Calculated properties

| formula | symmetry | case | method | result |
|---|---|---|---|---|
| K2Li2SnTe4 | Fmm2, No. 42 | biaxially strained by +2.4% in the (001) plane | hybrid DFT (HSE06) | calculated minimum direct band gap 2.044 eV |
| LaN2 | I4/mmm, No. 139 | - | DFT (LDA) | atomic volume 13.7 A^3/atom |